crystal	symmetry	case	method	remark	result
cubic BN (boron nitride)	F-43m	Oᵢ, neutral	r²SCAN + T-matrix and Boltzmann transport	this method missed its lab check	defect concentration for a 10% reduction in lattice thermal conductivity at 300 K 6.8e+18 per cm³; defect concentration for a 50% reduction in lattice thermal conductivity at 300 K 1.1e+20 per cm³
the reaction Cu(Cp)* → Cu* + (Cp)* on Al-terminated θ-CuAl2(001)	-	-	r²SCAN+rVV10//rev-vdW-DF2	the same calculation in rev-vdW-DF2 missed its lab check; the saddle has no imaginary mode on a rigid slab; the surface itself rearranges	transition-state energy relative to the adsorbed reactant 0.45 eV